When B<sub>2</sub>NaO<sub>6</sub>Ta (R-3) is calculated with r²SCAN, the heat of formation is -2.74 eV atom⁻¹. We ran r²SCAN+rVV10 on Ba<sub>2</sub>Bi<sub>2</sub>O<sub>5</sub> (P2<sub>1</sub>/c) and found that its heat of formation is -2.16 eV atom⁻¹. We ran r²SCAN on Ir<sub>3</sub>Zn (P6<sub>3</sub>/mmc) and found that its heat of formation is 0.07 eV atom⁻¹. We ran r²SCAN on PrRu2B2 (Fddd) and found that its heat of formation is -0.57 eV atom⁻¹. When Y2CoGe6 (Amm2) is calculated with r²SCAN, the heat of formation is -0.47 eV atom⁻¹. We ran PBE on CdMgPt<sub>6</sub> (Fm-3m) and found that its heat of formation is -0.37 eV atom⁻¹. We ran r²SCAN on AuHf<sub>2</sub>Ir<sub>5</sub> (P4/mmm) and found that its heat of formation is -0.79 eV atom⁻¹. We ran r²SCAN on Ge<sub>2</sub>IrLaZn (P4/nmm) and found that its heat of formation is -0.75 eV atom⁻¹. When MgMo6S8 (R-3) is calculated with r²SCAN, the heat of formation is -0.89 eV atom⁻¹. When CuFMg<sub>2</sub>O<sub>2</sub> (R-3m) is calculated with r²SCAN, the heat of formation is -2.45 eV atom⁻¹. When Cu2Zn2S3 (Cm) is calculated with r²SCAN, the heat of formation is -0.60 eV atom⁻¹. When B<sub>2</sub>Ir<sub>3</sub>Zn (P4<sub>2</sub>/mmc) is calculated with r²SCAN, the heat of formation is -0.29 eV atom⁻¹.